Formula  Space group  System  Theory  Result
InPS4  I-4  +1.5% uniaxial strain along [001]  PBEsol  energy relative to the unstrained cell 0.240 meV/atom; uniaxial stress, positive in tension 0.225 GPa
Si3Ge7  R3m  +2% biaxial strain in the (0001) plane  r2SCAN+SOC  energy relative to the unstrained cell 10.26 meV/atom; mean in-plane stress, positive in tension 3.604 GPa